According to PBE0-D3(BJ)//ωB97X-D3(BJ), dissociative electron attachment to gas-phase Ru(C<sub>2</sub>H<sub>4</sub>)(CO)<sub>4</sub> producing Ru(CO)<sub>4</sub>⁻ and C<sub>2</sub>H<sub>4</sub> (remark: not checked against measurements) has a thermodynamic threshold (T = 0 K) of -0.69 eV.
At the r2SCAN+rVV10 level, the reaction Si-N + HCl → Si-Cl + H-N of one molecule with one Si-N bond in hydrogenated amorphous silicon carbonitride (SiCN:H) with 39% H (modelled as Si36N22C28H54) (at one 1.77 Å bond picked as typical, with the attacked Si bonded to 3 N and 1 C, and the leaving N to 3 Si at angles of 118° and 122° to the bond, at the transition state) (remark: the glass is a bond-switching model; the highest of 2 saddles) shows a q<sub>Bader</sub>(attacked Si) of 2.85 e, an AIM charge on the departing nitrogen atom of -1.97 e, a net atomic charge of the molecule's Cl from Bader analysis of -0.76 e and a transferred-H Bader charge of 0.44 e.
At the LAK on r2SCAN geometries level, an H atom (neighbours Zn at 1.68 Å (which has 5 O); nearest O at 2.38 and 2.49 Å) with the most spin in its sphere at interstitial H (charge 0; as H on metal; nearest metals Zn at 1.7 Å, Zn at 2.4 Å, Ga at 2.6 Å, Zn at 2.9 Å and Ga at 3.0 Å) in non-crystalline Ga-Zn oxide of metal composition Ga:Zn = 1:1 (remark: a learned potential made the glass; this form is never the stable one in HSE06) shows a ¹H a<sub>iso</sub> of 904 MHz, a smallest-magnitude eigenvalue of the ¹H hyperfine matrix of 902 MHz, a second-strongest principal hyperfine coupling to the hydrogen-1 nucleus of 904 MHz and a principal value of A(¹H) with the largest magnitude of 906 MHz.
At the transition-state theory on PBE0-D3(BJ) level, the gas-phase reaction Sc(MeCp)3 + NH3 → Sc(MeCp)2(NH2) + MeCpH (remark: not checked against measurements; the saddle lies below the separated products; the barrier from the reactants' complex may be much higher) shows a log10 of the pseudo-first-order rate constant in s⁻¹ at 100 Pa of co-reactant and 200 °C of 0.8, a log10 of the pseudo-first-order rate constant in s⁻¹ at 100 Pa of co-reactant and 300 °C of 1.1 and a log10 of the pseudo-first-order rate constant in s⁻¹ at 100 Pa of co-reactant and 400 °C of 1.4.
At the HISS level, P on Si's site next to a vacancy of O in α-quartz SiO2 [P3221] (net spin 1 μB at charge +2 and 0 μB at charge +1, in a metastable form at charge +1) (remark: such values missed their lab check) shows a classical (Franck-Condon) emission energy for radiative electron capture at charge +2 of 4.30 eV, a vertical optical ionization energy, electron to the conduction band, initial charge state +1 of 8.25 eV, a vertical PL energy, valence band hole captured by the defect at q = +1 of 0.72 eV and an optical ionization energy (vertical) for hole detrapping from charge +2 of 4.67 eV.
At the HSE06 level, an Au-for-Zr substitution in O<sub>3</sub>PbZr [Pbam] (remark: spin-orbit coupling matters here, and is left out; less sure for a partly filled d or f shell; the host's gap is unsure) shows a (−/+) charge transition level above the VBM of 1.02 eV, a (−/+) charge transition level below the CBM of 2.87 eV, a (3−/−) charge transition level above the VBM of 1.22 eV and a (3−/−) charge transition level below the CBM of 2.66 eV.
According to PBEsol, InLi<sub>2</sub>Rh [F-43m] (r2SCAN structure) has a Sharvin conductance per unit area through the (001) plane of 0.726 ×10¹⁵ S/m², a Sharvin conductance per unit area through the (110) plane of 0.684 ×10¹⁵ S/m² and a Sharvin conductance per unit area through the (111) plane of 0.687 ×10¹⁵ S/m².
At the ωB97M(2)//PBE0-D3(BJ) level, the gas-phase reaction Mg(OiPr)2 → Mg(OH)(OiPr) + propene (remark: not checked against measurements) shows a one-step enthalpic barrier at 298 K of 261.7 kJ mol⁻¹.